C_O-H complex near the amorphous Al₂O₃/bixbyite In₂O₃(001) interface, distance to interface 1: 6.2 Å, bixbyite In₂O₃ side by TASK (remark: one site in one model; a metastable level in HSE06; includes a wider rearrangement of the stack; the same calculation in HSE06 missed its lab check) -> ε(+3/+2) − E_VBM of bixbyite In₂O₃ 1.65 eV